Computed values

At the LDA level, AlAs2In4P3 [Imm2] (remark: doubtful: it includes the strain energy of another functional's geometry) shows a ΔEf of -0.26 eV atom⁻¹.
According to LDA, SSe2Sr3 [P-3m1] (remark: doubtful: it includes the strain energy of another functional's geometry) has a ΔEf of -2.30 eV atom⁻¹.
At the PET-OMat-S (machine-learned potential) level, Hf3Zr3RuS (hafnium zirconium ruthenium sulfide) [P1] shows a ΔEf of -0.42 eV atom⁻¹.
According to PBEsol, Hf6In2S (hafnium indium sulfide) [Fm-3m] has a ΔEf of -0.47 eV atom⁻¹.
At the BEEF-vdW level, the Ni-Ag-Sn compound Ni2AgSn4 [R-3m] (remark: doubtful: it includes the strain energy of another functional's geometry) shows a ΔEf of -0.09 eV atom⁻¹.
According to LDA, Cd4HgSe5 (cadmium mercury selenide) [I-4m2] (remark: doubtful: it includes the strain energy of another functional's geometry) has a ΔEf of -0.45 eV atom⁻¹.
At the mBEEF level, ZrNbSb [Pnma] (remark: doubtful: it includes the strain energy of another functional's geometry) shows a ΔEf of -0.64 eV atom⁻¹.
At the PET-MAD-S 1.6 (machine-learned potential) level, FrLi2AgS2 (francium lithium silver sulfide) [C2/m] shows a ΔEf of -0.94 eV atom⁻¹.